Simulation summary

| Crystal | Space group | Method | Energy of mixing from BeCdSn2As4 and BeCdPb2As4 in the I-42m structure [meV/atom] |
|---|---|---|---|
| BeCdSnPbAs4 | I-4 | DFT (r2SCAN) | 0.014 |